crystal; case; method; remark; harmonic normal-mode frequency [cm⁻¹]
Q³ α-cristobalite SiO2(101) surface (4.9 SiOH nm⁻²); "band of the symmetric N-C stretch of CH2 bonded to C and N (mixed with the Si-N stretch of N bonded to two C and Si; C-C stretch of CH3 bonded to C; one mode per cell) at the reacting site after the step O-H* + SiMe3(NEt2) → O-SiMe2(NEt2)* + CH4, A_cell = 1.6 nm²"; rev-vdW-DF2; "such values missed their lab check in r2SCAN+rVV10; the product may have lower forms"; 868